Calculated properties

r²SCAN molecular dynamics predicts that the recoil ejection of SiH3 from the surface of Si(111), with one H on each top Si atom, then modified (added H: 6.9 per nm²) (kick along the outward normal to the group SiH3 as a whole, which has 1 Si-Si bond to the surface and whose Si lies 0.68 Å below the highest atom, 1.15 nm² cell at 0 K, one trajectory after a recoil of 3.853 eV) has a magnetic moment within the SiH3's atomic spheres (at 12.41 fs) of 0.00 μB, a magnetic moment within the SiH3's atomic spheres (at 24.79 fs) of 0.00 μB, a magnetic moment within the SiH3's atomic spheres (at 40.15 fs) of 0.00 μB, a magnetic moment within the SiH3's atomic spheres (at 59.95 fs) of 0.23 μB and a magnetic moment within the SiH3's atomic spheres (at 88.55 fs) of 0.28 μB.